Simulation summary

With DFT-r2SCAN, we obtain for LaScNiCu (Amm2) (remark: doubtful) a mean Fermi speed of 3.181 10⁵ m/s.

Calculations on tetranickel nitride (Pm-3m) (-1.2% equibiaxial strain in (001)) with CHGNet 0.3.0 (machine-learned potential) (remark: without LO-TO splitting) yield a top zone-centre optical mode of 397 cm-1.

Calculations on Nb6MoPt (Pm-3) with DFT-PBEsol yield a volume per atom of 17.1 Å^3/atom.

Calculations on wurtzite indium phosphide (P63mc) (uniaxial ε_[11-20] = -2.4%, ε_⊥ = 0) with MACE-MPA-0 (machine-learned potential) yield a minimum optical phonon frequency ω_min at the Γ point (imaginary modes negative) of 57.35 cm-1.

Calculations on ordered ZrPdAgIn0.5Al0.5 (P-4m2) with DFT-HSE06 (remark: doubtful: it includes the strain energy of another functional's geometry) yield an E_form of -0.57 eV/atom.

With TM, we obtain for Ir2CuAl6 (P-3m1) a volume per atom of 16.3 Å^3/atom.

With DFT-r2SCAN, we obtain for ordered Hf0.5Zr1.5Pd (P4mm) a theoretical band-gap energy of 0.00 eV.

Calculations on Mg2Pt4Pd2B (I4/mmm) with HISS yield a DOS within ~0.2 eV of E_F of 0.215 states/eV per atom.